Simulation summary

Q: What does r²SCAN give for the uranium platinum copper silicide U₂PtCu₃Si₄ (P4̄m2)?
A: The magnitude of ms(U) with SOC is 2.17 Bohr magnetons.

Q: What does r²SCAN give for double perovskite Sr₂CuIrO₆?
A: The band gap pressure coefficient is -7.5 meV/GPa, the calculated derivative of the band gap with respect to ln V is 1.03 eV, the calculated derivative of the smallest direct gap with respect to ln V is 1.10 eV, the log-log slope of magnetic moment versus volume is 0.15 and the bulk modulus under hydrostatic loading is 137 GPa.

Task: estimate the r²SCAN result for Ta₈Tc intermetallic (I4/mmm).
Answer: Ta 5d orbital occupancy per atom 4.0, occupied Ta 5d band centre relative to EF -1.87 eV, Tc 4d orbital occupancy per atom 6.1 and occupied Tc 4d band centre relative to EF -2.32 eV

Q: What does HSE06 give for ordered SrTe₀.₅Se₀.₅ (R3m)?
A: The calculated electronic band gap is 2.56 eV.